## ordered AlP0.2As0.8 [Imm2]
r²SCAN results
calculated Eg (direct): 1.781 eV

## MgCd3STe3 [R3m]
PET-OMat-S (machine-learned potential) results
remark: without LO-TO splitting
maximum zone-center phonon frequency (no LO-TO splitting): 271 cm⁻¹

## D022 TaAl3 [I4/mmm], +1% biaxial strain in the (001) plane
r²SCAN results
electronic DOS in a window of about ±0.2 eV centered on the Fermi energy: 0.152 states/eV per atom
average band velocity magnitude at EF: 3.266 10⁵ m/s
total energy per atom referenced to zero strain: 3.312 meV atom⁻¹
mean in-plane normal stress in the tension-positive convention: 3.321 GPa

## Au3Sn6BiSb2 [C2/m], -0.75% uniaxial strain along [001]
GGA-PBEsol results
remark: without LO-TO splitting
maximum zone-center phonon frequency (no LO-TO splitting): 132 cm⁻¹

## CaGa2S3Se [P1]
r²SCAN results
theoretical density: 3.465 g/cm3
mean distance to the closest neighbouring atom: 2.368 angstrom
unit-cell edge length a: 6.099 angstrom
b: 6.109 angstrom
c: 6.184 angstrom
average of the 4 shortest interatomic distances from the Ca site: 2.858 angstrom

## YScO2H2 [P-4m2]
r²SCAN results
formation energy: -2.4 eV atom⁻¹

## Mg3Zn4S7 [R3m]
r²SCAN results
formation energy: -1.3 eV atom⁻¹

## BeCd3SeTe3 [Cm], on the lattice of BeZn3SeTe3
HSE results
calculated Eg (direct): 1.926 eV

## ordered Mg0.2Zn0.8Se0.4Te0.6 [R3m]
GGA-PBEsol results
hole effective mass (harmonic mean over directions): 0.240 m0

## Tb2B [R-3m]
r²SCAN results
calculated bandgap: 0.0 eV

## MnSnN2 [I-42d]
GGA-PBEsol results
remark: not the ground state
frequency of the lowest Γ-point optical mode (negative values denote imaginary frequencies): 132.8 cm⁻¹

## PtFe2Pd [P4/mmm]
WC results
electronic DOS in a window of about ±0.4 eV centered on the Fermi energy: 0.784 states/eV per atom
spin polarisation in the vicinity of the Fermi level: -49.56 %
maximum local spin moment: 2.885 μB

## ScAu4 [I4/m]
r²SCAN results
electronic DOS in a window of about ±0.4 eV centered on the Fermi energy: 0.265 states/eV per atom
maximum zone-centre vibrational frequency of the computational cell: 222.7 cm⁻¹

## Fr2TlGaCl6 [Fm-3m]
HSE results
formation energy: -1.6 eV atom⁻¹

## Li2RaSiS4 [I-42m]
GGA-PBEsol results
remark: without LO-TO splitting
maximum zone-center phonon frequency (no LO-TO splitting): 501 cm⁻¹

## ScHfCu4 [P4/mmm], on the lattice of ScHfAu4
GGA-PBEsol results
electrical resistivity at 300 K: 37 uOhm cm